First-principles data

Q: What does r²SCAN+rVV10 give for the etch step (*Ge)(*GeH)2GeF + HF(g) + H2O(g) → (*Ge)(*GeH)GeF2 + *GeH2 + H2O(g) (HF breaking the Ge-Ge chain bond, with H2O as the proton's relay) on H-covered Ge(110) with one adatom bound to each topmost Ge (supercell cross-section 1.36 nm²)?
A: The Ge-F distance at the transition state (a bond that the reaction forms) is 1.90 Å, the O-H distance at the transition state (a bond that the reaction forms) is 0.99 Å, the Ge-H distance at the transition state (a bond that the reaction forms) is 1.74 Å, the scissile F–H bond length in the transition structure is 1.64 Å, the scissile O–H bond length in the transition structure is 1.53 Å and the TS bond distance of the Ge–Ge bond cleaved in the reaction is 2.74 Å.